We ran ensemble Monte Carlo (on r2SCAN's valleys corrected by HSE06, with an input set by hand) on CuAu-ordered CuGaS2 [P-4m2] (bands: hse06, direction: fastest, kelvin: 300, field: 100, length: 50, height: 0.83) (remark: with an input chosen by hand) and found that its electron peak velocity v_peak is 1.72 10⁷ cm/s, its E-field to attain 90% of max. electron velocity is 29 kV/cm, its field E_p at the maximum of the electron velocity-field characteristic is 41 kV/cm, its percentage fall in electron velocity from its maximum on doubling the field is 23 %, its electron drift velocity at 100 kV/cm is 1.21 10⁷ cm/s and its average carrier energy for electrons under a 100 kV/cm applied field is 0.783 eV.